Task: estimate the ωB97M-V/SMD//B3LYP-D4 result for the first intermediate in the aqueous oxidation of the Ge-Si bond of Ge(OH)3-SiH3 (a cluster model of SiGe) by H2O2 with HF (3 further explicit waters, etchant at 1 mol/L, its parts already together, multistep oxidation; at this point: with the bond whole).
Answer: WBI(Ge–Si_leaving) 0.47, net atomic charge of the germanium centre from intrinsic atomic orbitals 0.99 e and q_IAO(leaving Si) 0.86 e

Task: estimate the ωB97M-V/SMD//B3LYP-D4 result for TS1 of aqueous Ge-Si oxidation by H2SO5 in the SiGe cluster model GeH2(OH)-SiH3 (3 further explicit waters, etchant at 1 mol/L, its parts already together, multistep oxidation; at this point: Si-O forms and 2 H transfers).
Answer: WBI(Ge–Si_leaving) 0.94, net atomic charge of the germanium centre from intrinsic atomic orbitals 0.59 e and q_IAO(leaving Si) 0.55 e

Task: estimate the ωB97M-V/SMD//B3LYP-D4 result for the first transition state in the aqueous cleavage of the Ge-Si bond of GeH-Si at a corner of a ten-atom cage cut from silicon and capped with H, as on a (111) face, with Si elsewhere (a cluster model of SiGe) by OH⁻ (3 further explicit waters, etchant at 1 mol/L, direct path with no adduct; at this point: Ge-O forms and Ge-Si breaks).
Answer: WBI(Ge–Si_leaving) 0.83, net atomic charge of the germanium centre from intrinsic atomic orbitals 0.10 e, q_IAO(leaving Si) 0.11 e and Wiberg bond order of the Ge–O bond being formed 0.19

Q: What does ωB97M-V/SMD//B3LYP-D4 give for the transition state in the aqueous cleavage of the Ge-Si bond of GeH2(SiH3)-SiH3 (a cluster model of SiGe) by water (2 further explicit waters, in pure water, direct path with no adduct; at this point: Ge-O forms, Ge-Si breaks and H transfer)?
A: The WBI(Ge–Si_leaving) is 0.38, the net atomic charge of the germanium centre from intrinsic atomic orbitals is 0.50 e, the q_IAO(leaving Si) is -0.12 e and the Wiberg bond order of the Ge–O bond being formed is 0.46.

Task: estimate the ωB97M-V/SMD//B3LYP-D4 result for the first transition state in the aqueous oxidation of the Ge-Si bond of GeH3-SiH3 (a cluster model of SiGe) by H2O2 with F⁻ (3 further explicit waters, etchant at 1 mol/L, its parts already together, multistep oxidation; at this point: Si-F forms).
Answer: WBI(Ge–Si_leaving) 0.88, net atomic charge of the germanium centre from intrinsic atomic orbitals 0.09 e and q_IAO(leaving Si) 0.59 e

Q: What does ωB97M-V/SMD//B3LYP-D4 give for the first transition state for cleavage of the Ge–Si bond in the SiGe cluster model Ge(SiH3)2(OH)-SiH3 by NH2O⁻ in aqueous solution (3 further explicit waters, etchant at 1 mol/L, associative path; at this point: Ge-O forms and H transfer)?
A: The WBI(Ge–Si_leaving) is 0.97, the net atomic charge of the germanium centre from intrinsic atomic orbitals is 0.33 e, the q_IAO(leaving Si) is 0.45 e and the Wiberg bond order of the Ge–O bond being formed is 0.10.

Q: What does ωB97M-V/SMD//B3LYP-D4 give for the second transition state of OH⁻-induced Ge-Si bond cleavage, with N(CH3)4⁺ present, in the SiGe cluster model GeH2(OH)-SiH3 in aqueous solution (3 further explicit waters, etchant at 1 mol/L, its parts already together, associative path; at this point: Ge-Si breaks)?
A: The WBI(Ge–Si_leaving) is 0.18, the net atomic charge of the germanium centre from intrinsic atomic orbitals is 1.11 e and the q_IAO(leaving Si) is -0.28 e.

Q: What does ωB97M-V/SMD//B3LYP-D4 give for the transition state in the aqueous cleavage of the Ge-Si bond of GeH2(OH)-SiH3 (a cluster model of SiGe) by HF with H3O⁺ (3 further explicit waters, etchant at 1 mol/L, its parts already together, direct path with no adduct; at this point: Ge-F forms, Ge-Si breaks and 3 H transfers)?
A: The WBI(Ge–Si_leaving) is 0.28, the net atomic charge of the germanium centre from intrinsic atomic orbitals is 1.12 e, the q_IAO(leaving Si) is -0.05 e and the Wiberg bond order of the Ge–F bond being formed is 0.51.

Q: What does ωB97M-V/SMD//B3LYP-D4 give for the second transition state (TS2) of Ge–Si bond oxidation by H2O2 in water, GeH2F–SiH3 SiGe model cluster (3 further explicit waters, etchant at 1 mol/L, multistep oxidation; at this point: Ge-O forms, Ge-Si breaks and O-O breaks)?
A: The WBI(Ge–Si_leaving) is 0.76, the net atomic charge of the germanium centre from intrinsic atomic orbitals is 0.63 e, the q_IAO(leaving Si) is 0.63 e and the Wiberg bond order of the Ge–O bond being formed is 0.16.

Task: estimate the ωB97M-V/SMD//B3LYP-D4 result for the first intermediate in the aqueous oxidation of the Ge-Si bond of Ge(OH)2F-SiH3 (a cluster model of SiGe) by peracetic acid (3 further explicit waters, etchant at 1 mol/L, multistep oxidation; at this point: adduct).
Answer: WBI(Ge–Si_leaving) 0.90, net atomic charge of the germanium centre from intrinsic atomic orbitals 1.33 e and q_IAO(leaving Si) 0.42 e

Q: What does ωB97M-V/SMD//B3LYP-D4 give for Int-1 in the solution-phase oxidation of the Ge-Si bond in the SiGe model GeH(OH)2-SiH3 by H2O2 in water (3 further explicit waters, etchant at 1 mol/L, multistep oxidation; at this point: with the bond whole)?
A: The WBI(Ge–Si_leaving) is 0.43, the net atomic charge of the germanium centre from intrinsic atomic orbitals is 0.72 e and the q_IAO(leaving Si) is 0.82 e.